Calculated properties

4H-SiC (P63mc) with As on 6.25% of the Si sites (3.0×10²¹ cm⁻³), periodic array of neutral dopants, site beside 4 C (quasi-cubic), at the undoped r2SCAN lattice, site symmetry 3m, no spin-orbit coupling / LAK on r2SCAN geometries (remark: not checked against measurements; another form is close in energy, and other methods may prefer it) / shift of the valence band edge on doping (aligned at the host's cores) -0.086 eV / spectral weight kept by the valence band edge 97 % / share of the valence band edge on As 0.8 % / shift of the conduction band edge on doping (aligned at the host's cores) -0.187 eV / spectral weight kept by the conduction band edge 98 % / share of the conduction band edge on As 9.5 %
Ga-doped Si (Fd-3m, 7.7×10²⁰ cm⁻³, 1.56 at.% substitutional Ga), periodic dopants in the neutral charge state, lattice vectors of the r2SCAN-relaxed undoped host, spin-orbit effects omitted / HSE06 on r2SCAN geometries (remark: not checked against measurements) / shift of the valence band edge on doping (aligned at the host's cores) 0.155 eV / spectral weight kept by the valence band edge 94 % / share of the valence band edge on Ga 5.5 % / shift of the conduction band edge on doping (aligned at the host's cores) 0.057 eV / spectral weight kept by the conduction band edge 99 % / share of the conduction band edge on Ga 1.4 %
Bi-doped InAs (F-43m, 5.6×10²⁰ cm⁻³, 3.12% of As sites substituted), non-SOC calculation, ordered array of charge-neutral dopants, undoped r2SCAN+rVV10 cell parameters / HSE06 on r2SCAN geometries (remark: not checked against measurements) / shift of the valence band edge on doping (aligned at the host's cores) 0.067 eV / spectral weight kept by the valence band edge 95 % / share of the valence band edge on Bi 6.7 % / shift of the conduction band edge on doping (aligned at the host's cores) 0.022 eV / spectral weight kept by the conduction band edge 99 % / share of the conduction band edge on Bi 1.2 %
4H-SiC (P63mc) with N on 2.08% of the C sites (1.0×10²¹ cm⁻³), periodic array of neutral dopants, site beside 4 Si (quasi-cubic), at the undoped r2SCAN lattice, site symmetry 3m, no spin-orbit coupling / TASK on r2SCAN geometries (remark: not checked against measurements; another form is close in energy, and other methods may prefer it) / shift of the valence band edge on doping (aligned at the host's cores) -0.047 eV / spectral weight kept by the valence band edge 98 % / share of the valence band edge on N 0.6 % / shift of the conduction band edge on doping (aligned at the host's cores) -0.100 eV / spectral weight kept by the conduction band edge 99 % / share of the conduction band edge on N 1.9 %